Relaxed structures from a DFT study of a free-standing (110) film of 4 cation layers cut from rutile (P42/mnm) GeO2; 2×1 cell, with 1 NH3 taken up on each face per 36 Å² cell

They can include metastable forms, forms that only their symmetry keeps from distorting, and reference structures, such as a clean host or a free molecule. Many lattices were held, and may come from another functional. Learned potentials proposed many of the starting structures, and made any amorphous part.

A film (16 Ge, 6 H, 2 N and 32 O atoms), relaxed in r2SCAN+rVV10:
56
Lattice="5.7493 0 0 0 6.2284 0 0 0 28.1" pbc="T T F"
H 0.82 0.172 7.015
H 4.924 0.172 7.016
H 5.746 4.954 7.311
N 5.747 5.98 7.435
O 2.872 3.12 8.183
O 5.747 3.151 8.186
O 1.465 1.155 9.334
O 4.279 1.155 9.334
Ge 1.448 3.102 9.308
Ge 4.296 3.102 9.308
O 1.478 5.037 9.43
O 4.266 5.037 9.429
Ge 5.747 6.207 9.474
Ge 2.872 6.223 9.689
O 2.872 3.066 10.643
O 5.747 3.077 10.625
O 5.746 0.012 11.376
O 2.872 0.024 11.459
Ge 2.872 3.108 12.499
Ge 5.747 3.11 12.503
O 1.432 1.893 12.589
O 4.312 1.893 12.59
O 1.435 4.331 12.555
O 4.309 4.331 12.556
Ge 1.424 6.227 12.655
Ge 4.32 6.227 12.655
O 2.872 6.217 13.841
O 5.747 6.216 13.832
O 2.872 3.122 14.445
O 5.747 3.124 14.448
Ge 1.457 3.115 15.641
Ge 4.288 3.115 15.64
O 1.44 1.213 15.708
O 4.305 1.213 15.706
O 1.44 5.016 15.721
O 4.305 5.016 15.719
Ge 2.873 0 15.785
Ge 5.747 0 15.751
O 5.746 3.109 16.822
O 2.874 3.11 16.916
O 5.745 0.007 17.605
O 2.874 0.005 17.691
Ge 0.003 3.114 18.595
Ge 1.376 0.001 18.919
Ge 4.36 0 18.924
O 1.397 1.929 18.865
O 4.354 1.929 18.881
Ge 2.869 3.116 18.904
O 1.396 4.303 18.856
O 4.354 4.302 18.869
O 5.743 6.227 20.074
N 2.858 6.225 20.198
O 2.825 3.127 20.742
H 2.83 0.832 20.787
H 2.83 5.384 20.778
H 3.724 3.114 21.085
